crystal  symmetry  case  method  remark  result
IrV<sub>3</sub>O<sub>9</sub>  C2/c  vanadium-on-Ir antisite defect, at the defect's most favorable μ limit  r2SCAN with HSE06 band edges  -  defect formation energy at mid-gap 0.09 eV
BaAg3Au  I4mm  -  DFT-r2SCAN  -  unsigned quadrupole coupling constant (QCC) of Au 302 MHz; highest nuclear quadrupole resonance frequency of gold 151 MHz
Sn3O4  P21/c  Cl on O's site, site 4e at 0.23 0.68 0.5  r2SCAN+rVV10 with HSE06 band edges  -  E<sub>CBM</sub> - E(1+/0) 0.35 eV; E<sub>CBM</sub> - E(0/1−) 0.07 eV
a-ZrTiSi (atomic ratio Zr:Ti:Si = 75:18:7)  -  -  DFT-r2SCAN  a learned potential made the glass  Young's modulus E 63.328 GPa
V<sub>5</sub>Mn<sub>4</sub>Ir  P4/mmm  -  r2SCAN + spin-orbit coupling  -  Ir orbital moment for magnetization along the c axis 0.080 μB; m<sub>L</sub>(Ir) with spins along the a direction 0.085 μB
TiF<sub>2</sub>  Pc  -  r2SCAN+U+rVV10  -  effective mass of electrons 2.20 m0
In<sub>4</sub>Sn<sub>3</sub>O<sub>12</sub>  P1  O self-interstitial  r2SCAN with HSE06 band edges  -  E(3+/2+) - E<sub>VBM</sub> 0.66 eV
Mg2Ga2S5  P-3m1  -  r2SCAN + spin-orbit coupling  -  n<sub>i</sub>(900 K) 9.5e+14 cm^-3